Crystal, Case, Functional, Remark, Result
gaseous CrO2(NH2)2, name: diamidodioxochromium, ωB97M-V without VV10//ωB97X-D3(BJ), a structure keeps a stray imaginary mode, μ_tot 2.50 D
two-atom system of uncharged Si and Os in free space, "lowest state found, a positive value means Os is the positive end of the dipole", scalar-relativistic r²SCAN, -, permanent dipole moment (PDM) at R = 0.6 Å 0.75 D; permanent dipole moment (PDM) at R = 0.7 Å 0.61 D; permanent dipole moment (PDM) at R = 0.8 Å 0.89 D; permanent dipole moment (PDM) at R = 0.9 Å 1.03 D; permanent dipole moment (PDM) at R = 1 Å 2.03 D; permanent dipole moment (PDM) at R = 1.1 Å 2.53 D
two-atom system of uncharged O and Co in free space, "lowest state found, a positive value means Co is the positive end of the dipole", scalar-relativistic r²SCAN, -, permanent dipole moment (PDM) at R = 0.4 Å -0.67 D; permanent dipole moment (PDM) at R = 0.45 Å 0.05 D; permanent dipole moment (PDM) at R = 0.5 Å -0.55 D; permanent dipole moment (PDM) at R = 0.6 Å -1.26 D; permanent dipole moment (PDM) at R = 0.7 Å -1.65 D; permanent dipole moment (PDM) at R = 0.8 Å -1.74 D
gaseous CuCp(SMe2), -, PBE0-D3(BJ), -, molecular dipole 4.89 D; E_HOMO -5.31 eV; calculated HOMO-LUMO energy gap 4.88 eV; zero-point vibrational energy (ZPVE) 421.2 kJ/mol; standard molar entropy at 298 K 445 J/(mol K); harmonic vibrational frequency of the most intense IR band 783 cm⁻¹
gaseous SiF2(NEt2), name: (diethylamido)difluorosilicon, ωB97M-V without VV10//ωB97X-D3(BJ), -, μ_tot 3.02 D
an isolated pair of neutral P and S atoms, "lowest electronic state found, positive if the S end is positive", scalar-relativistic r²SCAN, -, permanent dipole moment (PDM) at R = 0.4 Å -0.80 D; permanent dipole moment (PDM) at R = 0.45 Å -0.25 D; permanent dipole moment (PDM) at R = 0.5 Å -0.24 D; permanent dipole moment (PDM) at R = 0.6 Å 0.33 D; permanent dipole moment (PDM) at R = 0.7 Å 0.46 D; permanent dipole moment (PDM) at R = 0.8 Å 0.56 D
two-atom system of uncharged Na and Ti in free space, "lowest state found, a positive value means Ti is the positive end of the dipole", scalar-relativistic r²SCAN, -, permanent dipole moment (PDM) at R = 2.6 Å -1.23 D
gaseous RhH(Me-amd)Cl(CO)2, "Me-amd: N,N'-dimethylacetamidinate", ωB97X-D3(BJ), "a species has a lower, rearranged form", μ_tot 3.54 D
gaseous Co(acac)3, acac: acetylacetonato, PBE0-D3(BJ), -, molecular dipole 0.04 D; E_HOMO -6.29 eV; calculated HOMO-LUMO energy gap 5.30 eV; zero-point vibrational energy (ZPVE) 899.6 kJ/mol; standard molar entropy at 298 K 677 J/(mol K); harmonic vibrational frequency of the most intense IR band 1658 cm⁻¹
gaseous AlFBr2, name: dibromofluoroaluminium, ωB97M-V without VV10//ωB97X-D3(BJ), -, μ_tot 0.65 D
gaseous CH2FCl, name: chlorofluoromethane, ωB97M-V without VV10//ωB97X-D3(BJ), -, μ_tot 1.80 D; static electronic polarizability (α_xx + α_yy + α_zz)/3 4.56 Å^3
two-atom system of uncharged Ca and Co in free space, "lowest state found, a positive value means Co is the positive end of the dipole", scalar-relativistic r²SCAN, -, permanent dipole moment (PDM) at R = 1.8 Å -3.66 D; permanent dipole moment (PDM) at R = 2 Å -3.97 D
gaseous SnF4(OH2), -, PBE0-D3(BJ), -, molecular dipole 4.98 D; E_HOMO -11.28 eV; calculated HOMO-LUMO energy gap 8.66 eV; zero-point vibrational energy (ZPVE) 88.3 kJ/mol; standard molar entropy at 298 K 389 J/(mol K); harmonic vibrational frequency of the most intense IR band 530 cm⁻¹
gaseous Me2S, name: dimethyl sulfide, ωB97M-V without VV10//ωB97X-D3(BJ), -, μ_tot 1.55 D
gaseous CH2F2, name: difluoromethane, ωB97M-V without VV10//ωB97X-D3(BJ), -, μ_tot 1.95 D; static electronic polarizability (α_xx + α_yy + α_zz)/3 2.65 Å^3
gaseous SbH2Et, -, PBE0-D3(BJ), -, molecular dipole 0.93 D; E_HOMO -6.90 eV; calculated HOMO-LUMO energy gap 6.40 eV; zero-point vibrational energy (ZPVE) 206.3 kJ/mol; standard molar entropy at 298 K 315 J/(mol K); harmonic vibrational frequency of the most intense IR band 1946 cm⁻¹
two-atom system of uncharged Na and Sn in free space, "lowest state found, a positive value means Sn is the positive end of the dipole", scalar-relativistic r²SCAN, -, permanent dipole moment (PDM) at R = 0.25 Å -2.13 D; permanent dipole moment (PDM) at R = 0.3 Å 1.27 D; permanent dipole moment (PDM) at R = 0.35 Å -0.27 D; permanent dipole moment (PDM) at R = 0.4 Å 0.02 D; permanent dipole moment (PDM) at R = 0.45 Å 0.52 D; permanent dipole moment (PDM) at R = 0.5 Å 1.26 D
gaseous Zn(HCOO)Cl, -, ωB97X-D3(BJ), -, μ_tot 2.56 D
gaseous Nb(O)H3, name: trihydridooxoniobium, ωB97M-V without VV10//ωB97X-D3(BJ), -, μ_tot 2.30 D
gaseous YF2, -, PBE0-D3(BJ), -, molecular dipole 2.72 D; E_HOMO -4.76 eV; calculated HOMO-LUMO energy gap 2.53 eV; zero-point vibrational energy (ZPVE) 8.0 kJ/mol; standard molar entropy at 298 K 287 J/(mol K); harmonic vibrational frequency of the most intense IR band 599 cm⁻¹
gaseous MgH(OEt), name: ethoxohydridomagnesium, ωB97M-V without VV10//ωB97X-D3(BJ), -, μ_tot 0.18 D
two-atom system of uncharged C and Sn in free space, "lowest state found, a positive value means Sn is the positive end of the dipole", scalar-relativistic r²SCAN, -, permanent dipole moment (PDM) at R = 1 Å 1.01 D; permanent dipole moment (PDM) at R = 1.1 Å 1.45 D; permanent dipole moment (PDM) at R = 1.2 Å 1.77 D; permanent dipole moment (PDM) at R = 1.3 Å 2.02 D; permanent dipole moment (PDM) at R = 1.4 Å 2.23 D; permanent dipole moment (PDM) at R = 1.5 Å 2.44 D
an isolated pair of neutral Co and La atoms, "lowest electronic state found, positive if the La end is positive", scalar-relativistic r²SCAN, -, permanent dipole moment (PDM) at R = 0.3 Å -0.49 D; permanent dipole moment (PDM) at R = 0.35 Å -0.06 D; permanent dipole moment (PDM) at R = 0.4 Å -0.20 D; permanent dipole moment (PDM) at R = 0.45 Å 0.02 D; permanent dipole moment (PDM) at R = 0.5 Å 0.11 D; permanent dipole moment (PDM) at R = 0.6 Å -0.61 D
gaseous ZnEt(SH), name: ethyl(sulfanyl)zinc, ωB97M-V without VV10//ωB97X-D3(BJ), -, μ_tot 1.92 D